* Zn2CaGeSi (I-4m2): PBEsol volume 18 Å³ per atom
* Nb5Hf (C2/m): PBEsol bulk modulus 163 GPa
* RuAu3 (Cmmm), on the lattice of RuRh3: PET-MAD-S 1.6 (machine-learned potential) (remark: without LO-TO splitting) highest zone-center phonon frequency 297 cm⁻¹
* YNi2In4 (I4/mmm): HSE06 density of states within about 0.2 eV of the Fermi level 0.389 states/eV per atom